Calculated properties

Within DFT-HSE06, BeAg2GeS4 (space group I-4) (remark: doubtful: two programs disagree under PBEsol) is found to have an extinction coefficient at 589 nm of 0.000. Within r2SCAN+rVV10, Co5Mo3 (space group P4/mmm) is found to have a net spin moment of 0.57 Bohr magnetons per atom. Within PBEsol+U, GdSn3 (space group P4/mmm) (uniaxially strained by -1.5% along [110]) is found to have a DOS within ~0.4 eV of EF of 0.480 states/eV per atom and a maximum atom-resolved spin moment of 6.944 μB. SnTiSSe3 (space group Pm) was studied in DFT-HSE06, where its calculated VBM–CBM gap equals 0.00 eV. Rb2TiClBr5 (space group I4mm) was studied in DFT-PBEsol, where its elastic Debye temperature θD equals 138.4 K. Sn2NbPbO6 (space group P4mm) was studied in TASK, where its DOS within ~0.2 eV of EF equals 0.124 states/eV per atom. TiNbMo6 (space group P4/mmm) was studied in MACE-MPA-0 (machine-learned potential), where its bulk modulus B0 equals 266 GPa. AuZnI3 (space group C2/m) (at the lattice parameters of InZnI3) was studied in r2SCAN+rVV10 (remark: doubtful: a control may not isolate what it is meant to, or may not be quite as described), where its strong-absorption onset (α = 10 μm⁻¹) equals 2.848 eV, its 589 nm reflectivity equals 16.65 %, its n at 589 nm equals 2.379, its extinction coefficient at 589 nm equals 0.000, its n at 193 nm equals 2.128 and its extinction coefficient at 193 nm equals 1.206. Within DFT-PBEsol, ZnHg3S2Se2 (space group Fmm2) is found to have a density ρ of 7.261 g/cc, an average nearest-neighbor distance of 2.449 angstrom, a length of lattice vector a of 8.284 angstrom, a lattice constant b of 8.354 angstrom, a unit-cell edge length c of 11.76 angstrom and an average distance from the Zn site to its 4 nearest neighbors of 2.390 angstrom. Y4Pd2ZnGa (space group R-3m) (at the lattice parameters of Y4Cu2ZnGa) was studied in DFT-PBEsol, where its elastic tensor component C33 equals 140.0 GPa, its elastic tensor component C44 equals 29.29 GPa, its νH equals 0.339, its longitudinal wave velocity of the polycrystalline aggregate equals 4.382 km s⁻¹, its polycrystalline transverse sound velocity equals 2.162 km s⁻¹ and its elastic Debye temperature θD equals 261.4 K. Within DFT-HSE06, ScPd2Cd (space group Fm-3m) is found to have a formation energy from the elements of -0.87 eV per atom. Within DFT-PBEsol, CrTiNbN3 (space group P3m1) is found to have a formation energy from the elements of -1.24 eV per atom. VSn4 (space group I-42m) was studied in DFT (LDA), where its DOS within ~0.4 eV of EF equals 0.733 states/eV per atom. PdCo2AsTe (space group P21/m) was studied in DFT-r2SCAN, where its calculated VBM–CBM gap equals 0.00 eV. TiNi5Cu2 (space group I4/mmm) ((001) in-plane biaxial strain of +1.6%, no out-of-plane cell relaxation) was studied in DFT-r2SCAN (remark: doubtful: the average over energy may be far from the value at the Fermi level itself, and can even change the other way), where its DOS within ~0.2 eV of EF equals 0.707 states/eV per atom. Within OFR2, HfBi2 (space group Pnma) is found to have a volume of 25.8 Å³/atom.